{"formula": "Ag2ZnSiO4", "sg": "Pc", "case": "Pb incorporated on the Si sublattice, 1 in every 4 substituted", "xc": "HSE06", "remark": "doubtful", "computed widest gap near the Fermi level [eV]": 1.515}
{"formula": "MgCuAs", "sg": "Pnma", "case": "neutral Mg vacancy (8-fold site), 48-atom cell", "xc": "HSE06", "computed widest gap near the Fermi level [eV]": 0.305, "computed gap between filled and empty levels [eV]": 0.000}
{"formula": "Cs2ZnPo2", "sg": "C2/c", "case": "Al incorporated on the Zn sublattice, 1 in every 6 substituted", "xc": "optB88-vdW", "remark": "doubtful: the moment doesn't fit the electron count, so bands are partly filled on this k-mesh", "computed widest gap near the Fermi level [eV]": 1.359, "computed gap between filled and empty levels [eV]": 0.000}
{"formula": "Ga2B3N5", "sg": "Cm", "case": "neutral vacancy on the N sublattice (site 2 of 5), 30-site supercell", "xc": "HSE06", "computed widest gap near the Fermi level [eV]": 1.804, "computed gap between filled and empty levels [eV]": 1.027, "net spin moment of the cell [μB]": 1, "largest spin moment on one atom [μB]": 0.168}